compound & symmetry & system & theory & remark & result \\
\hline
SrIrBN & P4/nmm & (100) surface, 13.1 Å film & rMS-RPBEl & - & density of states within about 0.2 eV of the Fermi level 0.493 states/eV per atom \\
Y$_{2}$Ge$_{3}$N$_{4}$O$_{3}$ & - & (100) thin film, film thickness ~8 Å, plane indexed on the ordered lattice, Sb replacing the outermost N atoms & DFT (PBEsol) & - & electron affinity 3.96 eV \\
Ir2ZnAl & - & (110) film, about 13 Å thick, with Sc for the outermost Ir & HISS & - & calculated band gap 0.00 eV \\
ErAgW$_{2}$O$_{8}$ & C2/m, monoclinic & Mo substitutional on W (4-fold site), 1/4 substitution & TASK & - & net spin moment of the cell 6 μB; largest spin moment on one atom 2.896 μB \\
ZnCd2Te3 & Cmc21 & - & PET-MAD-S 1.6 (machine-learned potential) & - & bulk modulus 41 GPa \\
Y$_{6}$C$_{3}$Se$_{2}$ & C2/m, monoclinic & neutral interstitial B, supercell size: 33 atoms, reference: pure elements & DFT-LDA & doubtful: it includes the strain energy of another functional's geometry & formation energy 0.78 eV \\
MgPbSe2 & R3m & (11-20) surface, 10.0 Å film & sX-LDA & - & calculated smallest direct gap 2.177 eV \\
Hf$_{3}$Zn$_{2}$Pb & P4/mmm, tetragonal & - & MACE-MPA-0 (machine-learned potential) & doubtful: it relaxed to a cell whose proportions differ from the given one's by over 8% & elastic constant C44 38.24 GPa; Poisson's ratio (Hill average) 0.371; longitudinal speed of sound in a polycrystal 3.382 km/s; transverse speed of sound in a polycrystal 1.533 km/s; elastic Debye temperature 189.9 K \\
Mg$_{12}$PtIn$_{3}$ & P4/mmm, tetragonal & neutral missing In atom (site 1 of 2), 32-atom supercell & DFT (PBEsol) & - & density of states within about 0.4 eV of the Fermi level 0.427 states/eV per atom \\
Pt2IBr2Cl3 & Cc & - & PET-OMat-S+D3(BJ) (machine-learned potential) & - & transverse speed of sound in a polycrystal 1.251 km/s; elastic Debye temperature 139.2 K \\
Ta$_{3}$NbAu$_{2}$ & Fmm2, orthorhombic & - & r2SCAN meta-GGA & - & density 15.64 g/cm³; mean distance to the nearest neighbour 2.678 Å; lattice constant a 5.156 Å; lattice constant b 9.211 Å; lattice constant c 9.207 Å; mean distance from Nb to its 5 nearest neighbours 2.786 Å \\
Al$_{2}$Ge$_{2}$O$_{7}$ & P2$_{1}$/m, monoclinic & neutral missing Ge atom (site 1 of 2), 44-atom supercell & HSE06 hybrid DFT & doubtful & calculated widest gap near the Fermi level 3.158 eV \\
SnGeSeS & Pc, monoclinic & - & r²SCAN+rVV10 & - & electron effective mass 0.33 m_e \\
TaCo & Cmcm, orthorhombic & (010) surface, film thickness 8.3 Å & HISS & - & calculated band gap 0.00 eV \\
HgP$_{2}$ & P4$_{3}$2$_{1}$2, tetragonal & (001) surface, film thickness 4.9 Å & PET-MAD-S 1.6 (machine-learned potential) & - & surface energy 0.42 J/m2 \\
chalcopyrite CdGeAs2 & I-42d & Cr substituting for Ge, 1 in 8 & PBEsol+U & - & calculated gap between filled and empty levels 0.000 eV \\
NiCuIn4 & P4/mmm & - & HSE06 hybrid DFT & - & density of states within about 0.2 eV of the Fermi level 0.287 states/eV per atom \\
In$_{4}$NP$_{3}$ & - & (11-20) thin film, around 10 Å in thickness & HSE06 hybrid DFT & - & calculated band gap 1.29 eV \\
HfFePdAl & I-4m2, tetragonal & - & DFT (PBEsol) & - & density of states within about 0.4 eV of the Fermi level 0.565 states/eV per atom; largest spin moment on one atom 1.152 μB \\
LaZr$_{2}$Ga$_{2}$ & I4/mmm, tetragonal & (100) surface, film thickness 8.5 Å & r2SCAN meta-GGA & - & mean distance to the nearest neighbour 2.768 Å; distance between the film's outermost nuclei 6.403 Å; shortest distance between two atoms 2.508 Å \\
HfNbAu & P4/nmm & - & DFT (PBEsol) & - & lowest optical phonon at the zone centre (negative if imaginary) 67.83 cm⁻¹ \\
In$_{3}$Ga$_{2}$Al$_{3}$As$_{8}$ & Cm, monoclinic & S substitutional on As (site 4 of 8), 1/24 substitution & SOGGA & doubtful: it includes the strain energy of another functional's geometry & substitution energy 0.08 eV \\
MoNi5 & F-43m & W substituting for Mo, 1 in 4 & DFT (PBEsol) & - & substitution energy -0.14 eV \\
Zr$_{3}$NiCu$_{2}$Al$_{3}$ & P-62m, hexagonal & - & TASK & - & density of states within about 0.4 eV of the Fermi level 0.443 states/eV per atom \\